HSE06//r2SCAN+rVV10 predicts that hydroxylated anatase TiO2(001), with 4.7 terminal OH per nm² (remark: the real surface's reconstruction is left out; a thin slab's edges, which may be those of its other face) has an E_VBM vs. vacuum level of -8.77 eV and a CBM vs. vacuum of -4.80 eV.
HSE06//r2SCAN+rVV10 gives chlorinated monoclinic HfO2(-111), with 2.3 terminal Cl and 6.9 bridging Cl per nm² (remark: a thin slab's edges, which may be those of its other face) an E_VBM vs. vacuum level of -8.45 eV and a CBM vs. vacuum of -4.04 eV.